First-principles data

* H2O on bare wurtzite-structured ZnO(10-10), undissociated, 0.75 molecules/nm²: r²SCAN+rVV10 shortest bond from adsorbate O to surface Zn 2.03 Å, shortest hydrogen bond (O-H···O), adsorbate H to acceptor 1.52 Å, largest-magnitude change in O-H bond length on adsorption (signed) 0.070 Å
* Mo(CO)6 adsorbed on bare amorphous InGaZnO4, coverage 0.86 per nm², intact: r²SCAN+rVV10 (remark: one small patch, and a learned potential made the glass) shortest bond from adsorbate O to surface Zn 2.25 Å, largest-magnitude change in Mo-C bond length on adsorption (signed) -0.042 Å, largest-magnitude change in C-O bond length on adsorption (signed) 0.018 Å